Within r2SCAN+rVV10, a film of monoclinic Ga2O3(100) on SiC(110) (F-43m) is found to have a work of separation of 2.32 J/m², a shortest distance across of 1.64 Å and an interface dipole of -1.13 eV. a film of tetragonal MoB(001) on tetragonal PbF4(001) was studied in r2SCAN+rVV10 (remark: this method failed a lab check: work of separation), where its work of separation equals 1.82 J/m². Within r2SCAN+rVV10, a film of cubic Pt(110) on cubic HgF2(110) (remark: this method failed a lab check: work of separation) is found to have a work of separation of 1.70 J/m². Within r2SCAN+rVV10, F-43m AlSb(111)A on R-3m Sb2Te3(0001), fit 2 is found to have a work of separation of 0.492 J/m², a shortest distance across of 2.81 Å and an interface dipole of 0.110 eV. Within r2SCAN+rVV10, a film of tetragonal YPO4(100) on cubic HgF2(111) is found to have a work of separation of 1.09 J/m², a shortest distance across of 2.21 Å and an interface dipole of -0.209 eV. Fm-3m LaBi(100) on Fm-3m Li3Sb(100), fit 3 was studied in r2SCAN+rVV10 (remark: this method failed a lab check: work of separation), where its work of separation equals 0.719 J/m². Within r2SCAN+rVV10, a film of hexagonal Hf3Al3C5(0001) on cubic AlAs(110) (remark: this method failed a lab check: work of separation) is found to have a work of separation of 1.78 J/m². P4/nmm BiOCl(001) on I4/mcm Ba3TiS5(001) was studied in r2SCAN+rVV10, where its work of separation equals 0.575 J/m², its shortest distance across equals 2.40 Å and its interface dipole equals 2.34 eV. a film of orthorhombic TlAgTe(001) on orthorhombic ScAlO3(110) was studied in r2SCAN+rVV10, where its work of separation equals 0.921 J/m², its shortest distance across equals 2.28 Å and its interface dipole equals 0.438 eV. Hf(0001) on Ti2N(101) (anti-rutile structure) was studied in r2SCAN+rVV10, where its work of separation equals 3.95 J/m², its work of adhesion (at most twice the metal's surface energy) equals 3.95 J/m² and its spacing equals 1.65 Å. Within r2SCAN+rVV10, a film of cubic TaC(100) on tetragonal MnGa(001) is found to have a work of separation of 2.75 J/m² and a shortest distance across of 2.05 Å. a film of cubic ZnSe(110) on HfO2(110) (Pca21) was studied in r2SCAN+rVV10, where its work of separation equals 0.853 J/m², its shortest distance across equals 1.90 Å and its interface dipole equals 1.33 eV. Within r2SCAN+rVV10, a film of orthorhombic TaB(010) on cubic BAs(110) (remark: this method failed a lab check: work of separation) is found to have a work of separation of 3.79 J/m². I4/mmm KAgO(101) on Cm ScAl3N4(010) [wurtzite (11-20)] was studied in r2SCAN+rVV10, where its work of separation equals 1.15 J/m², its shortest distance across equals 1.76 Å and its interface dipole equals -2.53 eV. a film of tetragonal ZrH2(101) on cubic CdF2(110), fit 3 was studied in r2SCAN+rVV10 (remark: this method failed a lab check: work of separation), where its work of separation equals 1.76 J/m². Within r2SCAN+rVV10, I4/mmm K2MgH4(001) on R-3 Zn2SiO4(21-31) is found to have a work of separation of 1.19 J/m², a shortest distance across of 1.59 Å and an interface dipole of -3.22 eV.